Computed values

1. RhAl (rhodium aluminide) in Pm-3m, no. 221, Cl bound to the Rh vacancy, Cl adjacent to 8 Al and 5 Rh, including the cost of creating the vacancy, HCl as Cl source with H2 as by-product, elemental reservoir for the removed Rh: r2SCAN+rVV10 on rescaled r2SCAN geometries (remark: not checked against measurements) E_sol (no ZPE) 5.65 eV, E_sol incl. r2SCAN ZPE 5.63 eV
2. displacement of H2O from neutral [MoF6(H2O)] by F⁻ in water to give the [MoF7]⁻ anion: LC-ωPBE-D3(BJ)/SMD//B3LYP-D4 with no outer waters (remark: the same calculation in ωB97M-V/SMD missed its lab check; the method's mean absolute error on like measurements is 8.8 log units) lg K for complex formation at 25 °C 22.6
3. Ge(100)-2×1:H, with a single H on every dimer atom, reaction Ge-H* + SiH3Cl → Ge-SiH3* + HCl, 1.28 nm² periodic slab model: HSE06-D3(BJ)//r2SCAN+rVV10 (remark: r2SCAN+rVV10 missed its lab check on barriers) activation barrier from the adsorbed state 1.72 eV, saddle-point energy relative to the isolated reactants 1.32 eV
4. intermetallic Pt2Al3 in P-3m1, no. 164, Pt lattice sites left vacant at random, concentration 15% on the platinum sublattice, 6.0 per 100 sites overall: PBEsol closest Pt···Pt contact 2.88 Å, smallest separation between any platinum atom and its nearest aluminum neighbour 2.44 Å, closest Al···Al contact 2.66 Å
5. Zn-doped InAs (F-43m, 6.6×10²⁰ cm⁻³, 3.7% of In sites substituted), ordered neutral dopants, r2SCAN+rVV10 lattice parameters of the pristine host, spin-orbit coupling neglected: r2SCAN (remark: not checked against measurements) EV − EF 0.198 eV, Fermi level position below the conduction band minimum 0.338 eV
6. unsupported 6-cation-layer Hf0.5Zr0.5O2 (110) slab cleaved from the tetragonal P42/nmc phase, indexed on a 3.6 × 3.6 × 5.2 Å cell, Hf and Zr in alternate planes, 2×1 cell, bare, held to its symmetry: one-shot HSE06 on r2SCAN+rVV10 orbitals and geometries (remark: not checked against measurements; keeps its phase only while its symmetry is held) surface energy σ (mean of both faces) 1.81 J/m^2, energy above the bulk monoclinic (P21/c) polymorph 619.6 meV per cation
7. InGaZnO4 quenched into the amorphous state at 3 K ps⁻¹, In atom (bonded to 6 O; to 5 O without the defect; 2.69 Å from the defect) at interstitial H (charge +1; as a hydroxyl; nearest metals Ga at 2.5 Å, Ga at 2.6 Å, In at 2.6 Å, In at 2.7 Å and In at 2.7 Å): r2SCAN (remark: not checked against measurements; a learned potential made the glass; without the cell's charged background, about 0.2 eV higher per unit of positive charge; with the core hole its sign may differ) initial-state ΔBE(In 1s) vs. the In mean in the defect-free film -0.01 eV, initial-state ΔBE(In 1s) vs. the same atom without the defect 0.23 eV
8. the aqueous equilibrium [Ag(H2O)4]⁺ + C2H3N3 ⇌ [Ag(C2H3N3)(H2O)2]⁺ + 2 H2O, ligand, in any protonation state: 1,2,4-triazole: PBE0-D3(BJ)/SMD//B3LYP-D4 with 12 explicit outer waters (remark: the same calculation in ωB97M-V/SMD missed its lab check; the method's mean absolute error on like measurements is 2.2 log units) lg K for complex formation at 25 °C 0.2
9. bare Ru(0001), reaction Hf(OtBu)4 → Hf(OtBu)3* + OtBu* (Hf(OtBu)4 = tetrakis(tert-butoxo)hafnium) at a full inhibitor layer of butanal (bound by butanal → C4H7O* + ½ H2; 3.8 per nm²), less one molecule per cell,, 1.57 nm² cell, gas at 10 Pa: transition-state theory on r2SCAN+rVV10 (remark: not checked against measurements; an unconfirmed saddle; the inhibitors move aside, over an unknown barrier; with estimated vibrations) log10 of the forward prefactor in s⁻¹ at 250 °C, with the adsorbed state as the initial state 11.8, log10 k_fwd (k_fwd in s⁻¹, adsorbed reactant) at 250 °C -7.7
10. bond scission of adsorbed CHC(CF3)O that gives CC(CF3)O* and H* on iridium (111): optB88-vdW//rev-vdW-DF2 (remark: the same calculation in rev-vdW-DF2 missed its lab check) ETS − EIS, with the adsorbed reactant as initial state 0.71 eV
11. quartz (silicon(IV) oxide) in P3_221, no. 154, scandium replacing silicon, charge 0, spin 1/2, about C1 symmetry, nucleus: Si with 4 O at 1.60 to 1.63 Å, 3.47 Å from the atom with the most spin: PBEsol on HSE06 geometries (remark: HSE06, which gave the structure, may spread the hole too far) Voronoi spin population of the atom 0.000 electrons
12. a-In-Zn-O (cation ratio In:Zn = 5:1), In atom (neighbours O at 2.07, 2.10, 2.11, 2.23 and 2.36 Å; nearest metal In at 3.10 Å; 1.95 Å from the defect) at an O vacancy (charge +2; the missing O was bonded to 2 In and 1 Zn; nearest metals In at 1.9 Å, Zn at 2.0 Å, In at 2.2 Å, In at 3.0 Å and In at 3.2 Å): r2SCAN (remark: such values missed their lab check, which had only other elements; a learned potential made the glass; the structure isn't a minimum in HSE06; the sign means little, as η is near 1) ¹¹⁵In C_Q 280 MHz, quadrupolar asymmetry parameter ηQ 0.98